BaCo₂Si (P6₃/mmc), -2.4% biaxial strain in the (0001) plane by DFT-PBEsol => density of states within about 0.2 eV of the Fermi level 1.211 states/eV per atom, spin polarisation near the Fermi level -51.35 %, largest spin moment on one atom 0.566 μB, magnetocrystalline anisotropy per volume (positive for an easy axis) -0.163 MJ/m³, orbital moment of the most magnetic element 0.022 μB, energy relative to the unstrained cell 17.71 meV/atom
marcasite ferrous disulfide (Pnnm), -1.2% uniaxial strain along [010] by DFT-r2SCAN => hole mass (harmonic mean over directions) 0.741 m_e, energy relative to the unstrained cell 2.671 meV/atom, uniaxial stress, positive in tension -5.151 GPa